Calculated properties

F on O's site in amorphous Ga-Zn oxide (Ga:Zn = 1:1), charge +1, as a fluoride ion, with F bonded to Ga at 1.92 Å, Ga at 2.06 Å
functional: r2SCAN
remark: a learned potential made the glass
highest harmonic LVM wavenumber of the defect in a rigid host: 438 cm-1
Bader partial charge on that fluorine: -0.81 e

α-Al2O3 in #167, Be atom occupying an Al lattice site, charge +2, spin 3/2, about C3 symmetry, nucleus: Al with 6 O at 1.85 to 1.97 Å, 3.41 Å from the atom with the most spin, mean of 3 alike
functional: PBEsol on HSE06 geometries
remark: the isotropic part lacks core polarization
²⁷Al isotropic hyperfine coupling constant: -1.65 MHz
²⁷Al anisotropic hyperfine constant b (A∥ = a + 2b): 0.22 MHz